carbon interstitial at the coincident-site interface joining the tetragonal polymorph of MoSi2(110) to the N-terminated TiN(111) face (A = 0.71 nm² per solute, coincidence lattice of 4:9 surface meshes, azimuthal rotation 0.1°, TiN strained by 0.9% and 0.6%) was studied in RPBE (remark: the same calculation in r2SCAN missed its lab check; an idealized interface, with no sites tried inside the TiN; the fracture surfaces are metastable), where its Rice-Wang ΔW_sep per solute, solute retained on the cleaved TiN surface (< 0 embrittling) equals -0.31 eV.

Within r²SCAN, Si substituting for Al at the coincidence interface of RuAl(110) with Si-terminated 3C-SiC(111) (one solute atom per 1.64 nm², matched at 13:20 surface cells, rotated by 16.1°, SiC strained by 0.8% and -1.3%) (remark: this method missed its lab check; an idealized interface, with no sites tried inside the SiC; the host has moments that may be an artifact; includes a transfer of charge that parted faces wouldn't have) is found to have a Rice-Wang ΔW_sep per solute, solute retained on the cleaved SiC surface (< 0 embrittling) of 2.52 eV and a solute-induced change in the work of separation per unit area, with the solute left on the SiC fracture surface of 0.25 J/m2.